Simulation summary

Si–C bond oxidation by H2O2 in aqueous solution for the Si(OSiH3)(OH)2-CH3 cluster model of low-k organosilicate glass, multistep oxidation in 1 M etchant with 3 extra explicit solvent waters / ωB97M-V/SMD//B3LYP-D4 (remark: this method missed its lab check; probably too high, as this functional overestimates saddles with a long O-O bond) / ΔE(TS2) relative to separated reactants, C-O formation with Si-C and O-O cleavage 107.2 kJ/mol
aqueous-phase reaction of NH2O⁻ with GeH(GeH3)(OH)-GeH3 (Ge cluster model) that breaks the Ge-Ge bond, extra explicit waters: 3, etchant: 1 M, mechanism: associative / ωB97M-V/SMD//B3LYP-D4 (remark: this method missed its lab check; the vibrations don't confirm a saddle) / ΔEel(TS2, Ge–Ge cleavage) vs. separated reactants 1.6 kJ/mol